DFT results

| Formula | Space group | Case | Method | Remark | Result | expt. |
|---|---|---|---|---|---|---|
| SnV₂ | No. 139 | - | rev-vdW-DF2 | - | density of states within about 0.2 eV of the Fermi level 0.682 states/eV per atom; mean Fermi velocity 3.209 10⁵ m/s | - |
| ZnSn₂N | No. 194 | - | DFT-r2SCAN | doubtful | density of states within about 0.2 eV of the Fermi level 0.366 states/eV per atom | - |
| CuPtY₂ | No. 123 | - | DFT-r2SCAN | - | density of states within about 0.2 eV of the Fermi level 0.614 states/eV per atom; mean Fermi velocity 6.152 10⁵ m/s; Drude plasma energy (mean over directions) 5.790 eV; Drude plasma energy (in the basal plane) 5.598 eV; Drude plasma energy (along c) 6.157 eV; resistivity times mean free path, ρλ (mean over directions) 9.737 10⁻¹⁶ Ω m² | - |
| AgPdBa₂C | No. 123 | - | DFT-r2SCAN | - | density of states within about 0.2 eV of the Fermi level 0.481 states/eV per atom; Drude plasma energy (mean over directions) 3.666 eV; Drude plasma energy (in the basal plane) 2.692 eV; Drude plasma energy (along c) 5.082 eV; resistivity times mean free path, ρλ (mean over directions) 20.56 10⁻¹⁶ Ω m²; resistivity times mean free path, ρλ (in the basal plane) 32.48 10⁻¹⁶ Ω m² | - |
| NbHfAsP | No. 186 | on the lattice of HfZrAsP | DFT-r2SCAN | - | density of states within about 0.2 eV of the Fermi level 0.458 states/eV per atom | - |
| MgPt2Al | I4/mmm | - | vdW-DF3-opt1 | - | density of states within about 0.2 eV of the Fermi level 0.269 states/eV per atom; mean Fermi velocity 9.066 10⁵ m/s | - |
| eta-Hf3N2 | R-3m | - | LAK | - | density of states within about 0.2 eV of the Fermi level 0.227 states/eV per atom | - |
| Ba2TiTaO6 | Fm-3m | - | optB88-vdW | - | density of states within about 0.2 eV of the Fermi level 0.235 states/eV per atom | - |
| Heusler MnCo2Si | Fm-3m | - | DFT (LDA) | - | density of states within about 0.2 eV of the Fermi level 0.352 states/eV per atom; mean Fermi velocity 4.524 10⁵ m/s; spin polarisation near the Fermi level 73.72 %; largest spin moment on one atom 2.815 μB | ordered moment = 3.57 μB (Heusler, for Mn) |
| α-arsenic | - | -1% uniaxial strain along [11-20] | HISS | - | density of states within about 0.2 eV of the Fermi level 0.039 states/eV per atom | - |
| Zn₅Ag₃ | No. 65 | - | MVS | - | density of states within about 0.2 eV of the Fermi level 0.240 states/eV per atom | - |
| BaScZn | P4/mmm | - | DFT-PBEsol | - | density of states within about 0.2 eV of the Fermi level 1.354 states/eV per atom; shear modulus (Hill average) 19.54 GPa; Young's modulus (Hill average) 48.52 GPa; elastic constant C11 52.30 GPa; elastic constant C12 11.82 GPa; elastic constant C13 25.36 GPa | - |
| V4CoAg | P4/mmm | - | DFT-r2SCAN | - | density of states within about 0.2 eV of the Fermi level 1.070 states/eV per atom | - |
| ordered Ta₀.₂₅Nb₀.₇₅Mo | No. 47 | +0.8% uniaxial strain along [010] | DFT-r2SCAN | - | density of states within about 0.2 eV of the Fermi level 0.597 states/eV per atom; energy relative to the unstrained cell 0.681 meV/atom; uniaxial stress, positive in tension 1.508 GPa | - |
| ordered Sn₀.₂₅Si₀.₇₅ | No. 10 | on the lattice of GeSi3 | DFT-r2SCAN | - | density of states within about 0.2 eV of the Fermi level 0.045 states/eV per atom | - |
| ReWS₃Te | No. 156 | - | DFT-PBEsol | - | density of states within about 0.2 eV of the Fermi level 0.393 states/eV per atom | - |